DFT results

Q: What does DD-RSH-CAM give for hexagonal La2O3 in No. 164?
A: The calculated Eg is 6.33 eV.
As measured, La2O3 (P-3m1) has a band gap of 5.4 eV.

Q: What does TPSS give for CdTlAsSe in No. 160?
A: The ΔHf is -0.19 eV atom⁻¹.

Q: What does PET-OMAD-S (machine-learned potential) give for NaLiTeO4 in No. 82 (+2.4% uniaxial strain along [110], other dimensions held) (remark: without LO-TO splitting)?
A: The top zone-centre optical mode is 770 1/cm.

Q: What does LDA+U give for SrCoS2O8 in No. 12?
A: The volume is 12.2 A^3/atom.

Task: estimate the LDA result for Sc6Pd3LiAg2 in Immm (remark: doubtful: it includes the strain energy of another functional's geometry).
Answer: ΔHf -0.55 eV atom⁻¹

Q: What does rVV10 give for 2H-TaSe2 in No. 194 (-0.8% uniaxial strain along [1-100])?
A: The average DOS within approximately ±0.2 eV of the Fermi level is 0.862 states/eV per atom, the E_strain is 0.565 meV per atom and the uniaxial stress (tension positive) is -1.007 GPa.

Q: What does SevenNet-0 (machine-learned potential) give for ordered Sr2Si0.5Ge0.5O4 in No. 22?
A: The volume is 16.1 A^3/atom.

Task: estimate the GLLB-SC result for Cd4As3P5 in P2 (remark: doubtful).
Answer: hole effective mass mh* harmonically averaged over directions 0.700 m_e